{"formula": "SiGe:Sb (F-43m, N_Sb = 3.7×10²⁰ cm⁻³, 1.56% of Si sites)", "case": "ordered alloy, periodic array of neutral dopants, at the undoped r2SCAN lattice, site symmetry -43m", "xc": "DFT-r2SCAN", "remark": "not checked against measurements", "mean Sb nearest-neighbour bond length [angstrom]": 2.612, "Sb off-center displacement [angstrom]": 0.00, "mean nearest-neighbour distance at the substitution site in the pristine host [angstrom]": 2.402}
{"formula": "Si (Fd-3m) with Sb on 1.56% of the Si sites (7.7×10²⁰ cm⁻³)", "case": "periodic array of neutral dopants, at the undoped r2SCAN lattice, site symmetry -43m", "xc": "DFT-r2SCAN", "remark": "not checked against measurements", "mean Sb nearest-neighbour bond length [angstrom]": 2.559, "Sb off-center displacement [angstrom]": 0.00, "mean nearest-neighbour distance at the substitution site in the pristine host [angstrom]": 2.357}
{"formula": "heavily antimony-doped 3C-SiC (F-43m) with 1.56% silicon-site substitution (7.6×10²⁰ cm⁻³)", "case": "periodic array of neutral dopants, at the undoped r2SCAN lattice, site symmetry -43m", "xc": "DFT-r2SCAN", "remark": "not checked against measurements", "mean Sb nearest-neighbour bond length [angstrom]": 2.060, "Sb off-center displacement [angstrom]": 0.00, "mean nearest-neighbour distance at the substitution site in the pristine host [angstrom]": 1.887}
{"formula": "4H-SiC (P63mc) with Sb on 0.781% of the Si sites (3.8×10²⁰ cm⁻³)", "case": "periodic array of neutral dopants, site beside 4 C (hexagonal), at the undoped r2SCAN lattice, site symmetry 3m", "xc": "DFT-r2SCAN", "remark": "not checked against measurements; another form is close in energy, and other methods may prefer it", "mean Sb nearest-neighbour bond length [angstrom]": 2.064, "shortest Sb nearest-neighbor distance [angstrom]": 2.062, "length of the longest bond between antimony and its nearest neighbours [angstrom]": 2.070, "Sb off-center displacement [angstrom]": 0.00, "mean nearest-neighbour distance at the substitution site in the pristine host [angstrom]": 1.888, "mean linear strain ε_lin if the fixed-cell constraint were released [%]": 0.119}